DFT results

Q: What does PBEsol ΔSCF on r2SCAN+rVV10 geometries give for a Br atom (bonded to 3 Ir of the surface) of reacted TiBr4 (split into Br3Ti (on Ir and O) and Br (on Ir)) on Ir(111), with a quarter layer of O in fcc hollows (2×2) (coverage 0.98 per nm²) (remark: not checked against measurements; other products may be lower)?
A: The core-level Br 3d5/2 binding-energy shift (relative to Br bonded to Ti in gaseous TiBr4, after adding the adsorbate-free surface's work function) is -1.21 eV.

Q: What does PBEsol ΔSCF on r2SCAN+rVV10 geometries give for a Br atom (in Br3Ti; bonded to Ti) of reacted TiBr4 (split into Br3Ti (on Co and Si) and Br (on Co and Si)) on bare CoSi2(111), ending in a Si-Co-Si trilayer (coverage 0.91 per nm²) (remark: not checked against measurements; other products may be lower)?
A: The core-level Br 3d5/2 binding-energy shift (relative to Br bonded to Ti in gaseous TiBr4, after adding the adsorbate-free surface's work function) is -2.66 eV.

Q: What does PBEsol ΔSCF on r2SCAN+rVV10 geometries give for a Br atom (bonded to Hf; Br-Hf 2.56 Å; one of 2 alike) of intact adsorbed HfBr4 on amorphous SiO2 terminated with 2.1 OSiMe3 and 2.1 OH per nm² (coverage = 0.69/nm2) (remark: not checked against measurements; one small patch, and a learned potential made the glass; the surface is metastable, as it has a lower form)?
A: The core-level Br 3d5/2 binding-energy shift (relative to Br bonded to Hf in gaseous HfBr4) is -2.79 eV.

Task: estimate the r2SCAN ΔSCF on r2SCAN+rVV10 geometries result for a Br atom (bonded to Si, and to 2 Hf of the surface) of intact adsorbed SiBr4 on hydroxyl-covered monoclinic HfO2(-111) with OH densities of 2.3 nm⁻² (terminal) and 2.3 nm⁻² (bridging) (coverage = 0.76/nm2) (remark: not checked against measurements; partly dissociated, with a bond stretched by over 18%; at best metastable, as a reacted form is lower).
Answer: core-level Br 3d5/2 binding-energy shift (relative to Br bonded to Si in gaseous SiBr4) -2.82 eV, initial-state part of the Br 3d5/2 shift (relative to Br bonded to Si in gaseous SiBr4) -1.29 eV and final-state (screening) part of the Br 3d5/2 shift (relative to Br bonded to Si in gaseous SiBr4) -1.53 eV

Q: What does PBEsol ΔSCF on r2SCAN+rVV10 geometries give for a Br atom (in Br3Zr; bonded to Zr) of the adsorbed product of the step O-H* + ZrBr4 → O-ZrBr3* + HBr on hydroxylated (-111) face of monoclinic-phase ZrO2 bearing 4.5 bridging OH groups per square nanometer (coverage = 0.75/nm2) (remark: not checked against measurements; the product may have lower forms)?
A: The core-level Br 3d5/2 binding-energy shift (relative to Br bonded to Zr in gaseous ZrBr4) is -2.66 eV.